Calculations on a Se-on-Ge antisite defect in Tl2GeSe3 (P-1, no. 2) with r2SCAN+rVV10 with HSE06 band edges yield a (0/+2) CTL above the VBM of 0.33 eV, a (0/+2) CTL below the CBM of 1.27 eV, a (-2/-1) CTL above the VBM of 0.86 eV and a (-2/-1) CTL below the CBM of 0.73 eV. Calculations on the Cu vacancy in copper(I) tetrabromoaluminate (CuAlBr4) (P-42c, no. 112) with r2SCAN+rVV10 with HSE06 band edges (remark: further charges may be stable) yield a (-1/0) CTL above the VBM of 0.94 eV and a (-1/0) CTL below the CBM of 3.05 eV. With DD-RSH-CAM, we obtain for a Tl-on-Pb substitution in pre-perovskite lead titanate (I4/m, no. 87) a (-1/+1) CTL above the VBM of 1.55 eV and a (-1/+1) CTL below the CBM of 2.79 eV. With HSE, we obtain for a N-on-O substitution in lithium peroxide (Li2O2) (P-62m, no. 189) (reduced coordinates (0, 0, 0.31), position 2e) a (0/+1) CTL above the VBM of 0.97 eV and a (0/+1) CTL below the CBM of 3.26 eV.